DFT results

Formula; Symmetry; System; Theory; Surface formation energy [J/m2]
In5P4As(100); Imm2; slab thickness = 6.4 Å; SevenNet-0 (machine-learned potential); 0.50
InGaAs2; P3m1; (11-20) surface, 6.3 Å film; DFT-PBE; 0.42